DFT results

## Mn₃SSe₂ [C2/m]
MACE-MPA-0 (machine-learned potential) results
volume: 19.1 Å³ per atom

## tin lead zirconium oxide SnPbZr₂O₆ [Pmm2], [010] axis strained uniaxially by +0.75%
PBE results
volume: 14.9 Å³ per atom

## lithium lead silicide Li₂PbSi [P6₃/mmc], under 0.5 GPa pressure
CHGNet 0.3.0 (machine-learned potential) results
volume: 21.1 Å³ per atom

## ordered CuCl₀.₈Br₀.₂ [I4/mmm]
PBEsol results
volume: 16.2 Å³ per atom